{"formula": "GeSi3O8", "sg": "P-4", "case": "+1.6% biaxial strain in the (001) plane", "xc": "GGA-PBEsol", "relative change in the (001) interplanar spacing [%]": -0.759}
{"formula": "Mn2Fe2Co10NiPd", "sg": "I4/mmm", "case": "under biaxial strain of -2% in the (001) plane", "xc": "GGA-PBEsol", "relative change in the (001) interplanar spacing [%]": 2.192}
{"formula": "AgAlTe2", "sg": "I-42d", "case": "+0.8% biaxial strain in the (001) plane", "xc": "GGA-PBE", "relative change in the (001) interplanar spacing [%]": -1.047}
{"formula": "zircon-type ScPO4", "sg": "I41/amd", "case": "-0.5% biaxial strain in the (001) plane", "xc": "GGA-PBEsol", "relative change in the (001) interplanar spacing [%]": 0.307}
{"formula": "HfV2H4", "sg": "I41/a", "case": "under biaxial strain of -0.5% in the (001) plane", "xc": "r²SCAN", "relative change in the (001) interplanar spacing [%]": 0.557}
{"formula": "tetragonal PbTiO3", "case": "under biaxial strain of -0.8% in the (001) plane", "xc": "GGA-PBEsol", "relative change in the (001) interplanar spacing [%]": 2.787}
{"formula": "Ag3In3Bi2", "sg": "Pm", "case": "+2% biaxial strain in the (001) plane", "xc": "r²SCAN", "relative change in the (001) interplanar spacing [%]": -4.367}
{"formula": "Re3Mn3In2C2", "sg": "P-4m2", "case": "under biaxial strain of -3% in the (001) plane", "xc": "GGA-PBEsol", "remark": "not the ground state", "relative change in the (001) interplanar spacing [%]": 1.905}
{"formula": "YScV2Si4S4", "sg": "I4mm", "case": "under biaxial strain of +0.8% in the (001) plane", "xc": "r²SCAN", "relative change in the (001) interplanar spacing [%]": -0.505}
{"formula": "CoFe3", "sg": "P4/mmm", "case": "under biaxial strain of +0.75% in the (001) plane", "xc": "GGA-PBEsol", "relative change in the (001) interplanar spacing [%]": -0.857}
{"formula": "ordered ZnS0.5Se0.5", "sg": "P-4m2", "case": "under biaxial strain of +2% in the (001) plane", "xc": "GGA-PBE", "relative change in the (001) interplanar spacing [%]": -2.290}
{"formula": "ordered Hf0.5Zr0.5O2", "sg": "P-4m2", "case": "under biaxial strain of -1.6% in the (001) plane", "xc": "GGA-PBEsol", "relative change in the (001) interplanar spacing [%]": 0.749}
{"formula": "KLaTi2O6", "sg": "P4/mmm", "case": "under biaxial strain of +2.4% in the (001) plane", "xc": "GGA-PBEsol", "relative change in the (001) interplanar spacing [%]": -1.490}
{"formula": "Cu2CdSnTe4", "sg": "I-42m", "case": "under biaxial strain of +2.4% in the (001) plane", "xc": "GGA-PBEsol", "relative change in the (001) interplanar spacing [%]": -3.114}
{"formula": "anatase TiO2", "sg": "I41/amd", "case": "-2% biaxial strain in the (001) plane", "xc": "GGA-PBEsol", "relative change in the (001) interplanar spacing [%]": 3.327}
{"formula": "ordered InP0.2As0.8", "sg": "I-4", "case": "under biaxial strain of -1% in the (001) plane", "xc": "GGA-PBEsol", "relative change in the (001) interplanar spacing [%]": 1.119}
{"formula": "Cu2MgSnS4", "sg": "I-4", "case": "+1% biaxial strain in the (001) plane", "xc": "GGA-PBE", "relative change in the (001) interplanar spacing [%]": -1.272}
{"formula": "Mn6InGaC2", "sg": "P4/mmm", "case": "under biaxial strain of -3% in the (001) plane", "xc": "GGA-PBE", "relative change in the (001) interplanar spacing [%]": 1.780}
{"formula": "Ruddlesden–Popper Li2SrNb2O7", "sg": "I4/mmm", "case": "under biaxial strain of -1% in the (001) plane", "xc": "GGA-PBE", "relative change in the (001) interplanar spacing [%]": 1.334}
{"formula": "Ti2TaNbRu4", "sg": "P4/mmm", "case": "+1% biaxial strain in the (001) plane", "xc": "GGA-PBEsol", "relative change in the (001) interplanar spacing [%]": -1.152}
{"formula": "ErNbO4", "sg": "I-4m2", "case": "under biaxial strain of +3% in the (001) plane", "xc": "GGA-PBEsol", "relative change in the (001) interplanar spacing [%]": -3.411}
{"formula": "Na3Ag3O2I2", "sg": "P-4m2", "case": "-1% biaxial strain in the (001) plane", "xc": "GGA-PBEsol", "relative change in the (001) interplanar spacing [%]": 1.067}
{"formula": "BaFCl", "sg": "P4/nmm", "case": "+2.25% biaxial strain in the (001) plane", "xc": "GGA-PBEsol", "relative change in the (001) interplanar spacing [%]": -2.532}
{"formula": "ZrO2", "sg": "P42/nmc", "case": "+2.4% biaxial strain in the (001) plane", "xc": "GGA-PBEsol", "relative change in the (001) interplanar spacing [%]": -0.892}